Calculated properties

With PET-OMAD-S+D3(BJ) (machine-learned potential), we obtain for ordered PbZr0.5Ti0.5O3 (space group P4mm) (-0.75% uniaxial deformation along [100]) a volume of 13 Å³/atom. Calculations on Co6TaTi (space group P-6m2) with r²SCAN yield a volume of 12 Å³/atom.